Computed values

According to r2SCAN+rVV10, the neutral point defect F_i in rocksalt lead monotelluride [Fm-3m] (32-atom cell, Te-rich) (remark: doubtful: it includes the strain energy of another functional's geometry) has an E_f of -2.4 eV.

According to PBE+D3(BJ), a sheet of Zr3TaSe8 [P2/m] (2 layers) has an E_vac − EF of 5.1 eV.